DFT results

[r²SCAN] orthorhombic RhPdZn6 (Fmmm): intraband plasma frequency = 6.15 eV, vF,rms = 7.99 ×10⁵ m/s, λ × ρ0 = 11.1 ×10⁻¹⁶ Ω m², plasma frequency along the direction where it is lowest = 5.66 eV, max. plasma freq. = 6.41 eV, electrical resistivity times electron mean free path (ρ·λ) for transport along the best axis = 10.0 ×10⁻¹⁶ Ω m²
[r²SCAN] rhombohedral Rh4GaSi3 (R3): intraband plasma frequency = 3.03 eV, vF,rms = 2.82 ×10⁵ m/s, λ × ρ0 = 15.9 ×10⁻¹⁶ Ω m², plasma frequency along the direction where it is lowest = 3.01 eV, max. plasma freq. = 3.09 eV, electrical resistivity times electron mean free path (ρ·λ) for transport along the best axis = 15.3 ×10⁻¹⁶ Ω m²
[r²SCAN] triclinic Ag4In5Ga2 (P-1): intraband plasma frequency = 6.40 eV, vF,rms = 9.97 ×10⁵ m/s, λ × ρ0 = 12.9 ×10⁻¹⁶ Ω m², plasma frequency along the direction where it is lowest = 5.86 eV, max. plasma freq. = 7.07 eV, electrical resistivity times electron mean free path (ρ·λ) for transport along the best axis = 10.5 ×10⁻¹⁶ Ω m²
[r²SCAN] Ag2AuAl (I4/mmm): intraband plasma frequency = 7.21 eV, vF,rms = 11.4 ×10⁵ m/s, λ × ρ0 = 11.4 ×10⁻¹⁶ Ω m², plasma frequency along the direction where it is lowest = 5.97 eV, max. plasma freq. = 7.76 eV, electrical resistivity times electron mean free path (ρ·λ) for transport along the best axis = 10.2 ×10⁻¹⁶ Ω m²